Formula, Symmetry, Case, Theory, Remark, Result
Ca1 Rh3 Sn2, "P6mm, no. 183", -, r²SCAN, -, unscreened plasma energy averaged over polarisation directions 5.184 eV; in-plane Drude plasma frequency 3.199 eV; intraband plasma frequency ωp (E ∥ c) 7.756 eV; direction-averaged resistivity scaling figure of merit (ρ0λ) 12.57 10⁻¹⁶ Ω m²; resistivity–mean free path product in the basal plane 27.52 10⁻¹⁶ Ω m²; ρλ product along [001] 6.025 10⁻¹⁶ Ω m²
Al2 Ba1 Bi2 O7, "R32, no. 155", +0.75% (0001) biaxial strain, MACE-MPA-0 (machine-learned potential), without LO-TO splitting, top zone-centre optical mode 876 cm⁻¹
LaLu2F3At6, Cm, -, r²SCAN+D3(BJ), -, mean Lu-site bond distance (CN = 3) 2.333 Å
Cl6 Cs2 Ir1 Na1, "P3̄m1, no. 164", -, HSE, -, calculated lowest direct bandgap 3.684 eV
Ca3 Mg1, "Pm3̄m, no. 221", -, r²SCAN+SOC, -, electronic density of states near the Fermi level (within about 0.2 eV) 1.056 states/eV per atom
CdZn2Se3, P31m, -, PET-OMat-S (machine-learned potential), -, E_form -0.67 eV per atom
Au2 Ru1 Ti1, "P4/mmm, no. 123", -, LDA (VWN), -, electronic density of states near the Fermi level (within about 0.2 eV) 0.432 states/eV per atom; average band velocity magnitude at EF 2.221 10⁵ m/s
Au2 La1 Pd1, "R3m, no. 160", -, GGA-PBEsol, -, electronic density of states near the Fermi level (within about 0.2 eV) 0.449 states/eV per atom; average band velocity magnitude at EF 4.988 10⁵ m/s
Y3LuB4, Cm, -, PET-OMAD-S (machine-learned potential), -, E_form -0.41 eV per atom
B1 P1, "R3̄m, no. 166", -, GFN1-xTB (tight binding), -, energy relative to zinc blende -121.5 meV per atom
BaPbO3, R-3, -, GGA-PBEsol, -, calculated bandgap 1.50 eV
Cd1 Mg2 Te4 Zn1, "P4̄m2, no. 115", +2% (110) biaxial strain, r²SCAN, -, out-of-plane strain normal to (110) -2.630 %
L12 VRh₃, -, -, SCAN, -, electronic density of states near the Fermi level (within about 0.2 eV) 0.517 states/eV per atom; average band velocity magnitude at EF 5.257 10⁵ m/s
As2 In4 N1 P1, "P4̄2m, no. 111", -, PET-MAD-S 1.6 (machine-learned potential), without LO-TO splitting, top zone-centre optical mode 424 cm⁻¹
Co1 Ga1 Mn2, "F4̄3m, no. 216", +3.6% (001) biaxial strain, r²SCAN, without LO-TO splitting, top zone-centre optical mode 279 cm⁻¹
Co1 Ga2 Nb1, "P4/mmm, no. 123", under uniaxial strain of -2% in the [100] direction, GGA-PBEsol, -, magnetic moment 0.07 μB per atom